Calculated properties

a free-standing (110) film of 8 cation layers cut from polar orthorhombic (Pca21) ZrO2, polar axis c, at -3% biaxial strain, bare by r²SCAN+rVV10 (remark: not checked against measurements; it may have no barrier to the lower form; only metastable) => average metal–oxygen bond distance for O bonded to 2 cations on the side with the lower vacuum level 2.03 Å, average Bader charge of O bonded to 2 cations at the surface with the lower vacuum level -1.27 e, average metal–oxygen bond distance for O bonded to 3 cations on the side with the lower vacuum level 2.09 Å, average Bader charge of O bonded to 3 cations at the surface with the lower vacuum level -1.31 e
aqueous [GaCl3(OH)]⁻, tetrahedral, singlet by B3LYP-D4/C-PCM with 12 explicit outer waters => ⟨d(Ga–Cl)⟩ 2.229 Å, mean bond length ⟨Ga–OH⟩ 1.835 Å, number of hydrogen bonds accepted from the solute by outer-shell water molecules 1, number of hydrogen bonds accepted from outer-sphere water molecules 5
dried amorphous SiO2, with strained, exposed Si and 1.4 free OH per nm², Hf atom (in C6H16HfN2; bonded to 2 N, and to 3 O of the surface) of reacted Hf(NEtMe)4 (split into C6H16HfN2 (on O and Si) and 2 × C3H8N (on Si)), coverage 0.69 per nm² by PBEsol ΔSCF on r²SCAN+rVV10 geometries (remark: not checked against measurements; one small patch, and a learned potential made the glass; the surface is metastable, as it has a lower form; other products may be lower; less sure for a transition metal in a compound) => Hf 4f7/2 XPS chemical shift vs. Hf bonded to 4 N in TEMAHf vapor 1.18 eV
low-density a-InGaZnO₄ model with ρ = 5.24 g·cm⁻³, O atom (bonded to 1 In, 1 Ga and 1 Zn; 3.27 Å from the defect) at an O vacancy (charge 0; the missing O was bonded to 1 In, 1 Ga and 1 Zn; nearest metals Ga at 1.5 Å, Zn at 1.7 Å, In at 2.3 Å, Zn at 3.0 Å and Zn at 3.2 Å) by HSE06 on r²SCAN geometries (remark: such values missed their lab check; a learned potential made the glass; the structure isn't a minimum in HSE06) => C_Q(¹⁷O) 5.21 MHz
the reaction Mo((CH3)3CN)2(N(CH3)2)(NH)* + H* → Mo((CH3)3CN)2(NH)* + HN(CH3)2* on Mo/N-terminated β-Mo2N(001) by harmonic transition-state theory on optB88-vdW//rev-vdW-DF2 (remark: the same calculation in rev-vdW-DF2 missed its lab check on barriers; the program warned about an electronic state; the saddle is only one stage's, and another may be higher; DFT didn't follow the whole path) => base-10 logarithm of the per-site forward rate constant in s⁻¹ at 200 °C and unit coverages -5.2, base-10 logarithm of the per-site forward rate constant in s⁻¹ at 300 °C and unit coverages -2.1, base-10 logarithm of the per-site forward rate constant in s⁻¹ at 400 °C and unit coverages 0.1, lg(k_rev/s⁻¹) at 300 °C, site-normalised, unit coverages 1.9
wurtzite AlN with In on 8.33% of the cation sites, with the dopants filling adjacent basal planes in turn, stress-free, Al44In4N48 cell, single domain by hybrid DFT (HSE06) (remark: not checked against measurements) => elastic stiffness constant C11 383 GPa, elastic stiffness constant C12 136 GPa, elastic stiffness constant C13 109 GPa, elastic stiffness constant C33 372 GPa, elastic stiffness constant C44 112 GPa
gaseous OsOF3⁻, singlet, anion of: trifluorooxoosmium by PBE0-D3(BJ)//ωB97X-D3(BJ) => ΔE(singlet → triplet) excluding zero-point energy 0.12 eV
orthorhombic NiSi (No. 62), MnP-type phase, lattice parameters b < a < c, shear deformation in the (010)[001] system with relaxation of the other stresses by DFT (r2SCAN) => stored elastic energy under 1.4% shear deformation 0.9 meV atom⁻¹, stored elastic energy under 3.5% shear deformation 5.4 meV atom⁻¹, stored elastic energy under 7% shear deformation 21.3 meV atom⁻¹, stored elastic energy under 8.8% shear deformation 32.3 meV atom⁻¹, stored elastic energy under 10.5% shear deformation 44.2 meV atom⁻¹, stored elastic energy under 11.2% shear deformation 49.2 meV atom⁻¹
NbCl₅ + AlH(CH₃)₂ → NbHCl₄ + Al(CH₃)₂Cl (gas-phase ligand exchange) by transition-state theory with Eckart tunneling on r²SCAN-D4//ωB97X-D3(BJ) (remark: not checked against measurements; in ωB97M-V at 300 °C it's limited by collisions, so only an upper bound; overstated, as the saddle lies below the reactants) => log10(k_∞/cm³ molecule⁻¹ s⁻¹) at 100 °C -9.5, log10(k_∞/cm³ molecule⁻¹ s⁻¹) at 200 °C -9.4, log10(k_∞/cm³ molecule⁻¹ s⁻¹) at 300 °C -9.4, log10(k_∞/cm³ molecule⁻¹ s⁻¹) at 400 °C -9.4
AlN (P63mc), Sc on Al's site at the I1 stacking fault on (0001), charge 0 by HSE06 on r²SCAN geometries (remark: not checked against measurements) => segregation energy at the site closest to the fault plane (negative = bound) -0.036 eV
clean W(110) surface, HfCl4 adsorbed on a full inhibitor layer of 1-hexyne (bound by BuCCH → C6H9* + ½ H2; 5.4 per nm²), less one molecule per cell,, simulation cell cross-section 1.48 nm² by rev-vdW-DF2//r²SCAN+rVV10 (remark: not checked against measurements) => non-dissociative adsorption energy (negative if bound) -0.32 eV
rhombohedral Li₈Pb₃ (No. 166), r2SCAN-relaxed structure by hybrid DFT (HSE06) => average Fermi velocity 8.82 ×10⁵ m/s
isolated Cr⁰–Nb⁰ atom pair, lowest electronic state found, relative to the separated-atom limit by scalar-relativistic ωB97M-V (remark: not checked against measurements) => interatomic potential energy U(r) at r = 2 Å -1.071 eV
the aqueous reaction CH3COOH + Ga(OH)2(AsH2)(H2O) → Ga(OH)2(OC(O)(CH3))(H2O) + AsH3, undissociated molecules at 1 mol/L in pure water, no explicit solvent by DLPNO-CCSD(T)/CBS//B3LYP-D4 plus ωB97M-V/SMD solvation (remark: checked against only a few measurements) => ΔG at 25 °C -13.6 kJ mol⁻¹
an isolated pair of neutral Br atoms, lowest electronic state found, the interaction energy over the bare nuclei's repulsion by scalar-relativistic r²SCAN (remark: not checked against measurements) => Coulomb screening factor for atoms 0.3 Å apart 0.134, Coulomb screening factor for atoms 0.35 Å apart 0.106, Coulomb screening factor for atoms 0.4 Å apart 0.0842, Coulomb screening factor for atoms 0.45 Å apart 0.0675, Coulomb screening factor for atoms 0.5 Å apart 0.0552, Coulomb screening factor for atoms 0.6 Å apart 0.0373
gas-phase dissociative electron attachment e⁻ + SbEt3 → SbEt2 + C2H5⁻ by ωB97M-V//ωB97X-D3(BJ) (remark: not checked against measurements) => reaction threshold energy from thermochemistry at 0 K 2.61 eV